{"compound": "Hf2TaC2N", "space_group": "P-3m1, trigonal", "method": "GGA-PBE", "mean atomic volume [Å^3/atom]": 12}